According to DFT (r2SCAN), O vacancy decorated with 2 F atoms near the amorphous HfO$_2$/amorphous InGa$_3$Zn$_2$O$_8$ interface (1.0 Å into the amorphous HfO2 from interface 1) (remark: one site in one model; includes a wider rearrangement of the stack; a lower structure may be missing; not checked against measurements) has a binding energy (positive if bound) relative to 2 separate atoms of interstitial F 4.0 Å into the amorphous HfO2 (Fermi level at the VBM of amorphous InGa3Zn2O8) of 2.48 eV.